First-principles data

an isolated pair of neutral O and Ca atoms (lowest electronic state found, classical scattering by the repulsive part of the potential, by centre-of-mass energy) was studied in scalar-relativistic r²SCAN (remark: not checked against measurements), where its transport cross section at 100 eV equals 2.05 Å², its transport cross section at 300 eV equals 1.22 Å², its transport cross section at 1000 eV equals 0.559 Å² and its transport cross section at 3000 eV equals 0.223 Å².
Within scalar-relativistic MP2, the boron–scandium neutral-atom pair in isolation (lowest-energy electronic solution found, classical scattering integral over the repulsive part of the pair potential, energy as E$_{CM}$) (remark: not checked against measurements) is found to have a transport cross section at 100 eV of 1.88 Å², a transport cross section at 300 eV of 1.02 Å², a transport cross section at 1000 eV of 0.414 Å² and a transport cross section at 3000 eV of 0.159 Å².